Formula & Space group & Theory & Plasma frequency ωp [eV] & Square root of the mean-square Fermi velocity [×10⁵ m/s] & Resistivity–mean free path product (ρλ) [×10⁻¹⁶ Ω m²] & Smallest principal plasma frequency [eV] & Largest principal value of ωp [eV] & ρ0λ along the best axis [×10⁻¹⁶ Ω m²] \\
\hline
Pd3 Zn1 Zr8 & P4/mmm & r²SCAN & 3.63 & 4.19 & 16.5 & 2.78 & 3.99 & 13.8 \\
Cu4 Ni2 Zr3 & P-62m & r²SCAN & 3.44 & 3.48 & 15.2 & 2.58 & 4.72 & 8.99 \\
Ag1 Mo1 Pd2 & P4/mmm & r²SCAN & 6.15 & 6.40 & 9.32 & 5.20 & 6.58 & 8.45 \\
Ga1 Mg4 Rh1 & C2/c & r²SCAN & 3.73 & 5.24 & 20.2 & 3.21 & 4.05 & 16.6 \\
Cr3 Cu2 Mn1 S8 & Pmna & r²SCAN & 1.59 & 2.17 & 45.2 & 1.51 & 1.73 & 38.0 \\
Ag1 Ga1 In2 & P4/mmm & r²SCAN & 8.54 & 13.3 & 9.61 & 7.09 & 9.18 & 8.52 \\
Ag1 Ca1 Ga2 Zn1 & I-4m2 & r²SCAN & 6.38 & 8.65 & 10.9 & 5.98 & 7.10 & 9.88 \\
Sb9 Zn1 Zr5 & P4/n & r²SCAN & 2.21 & 3.77 & 43.2 & 1.23 & 2.56 & 33.0 \\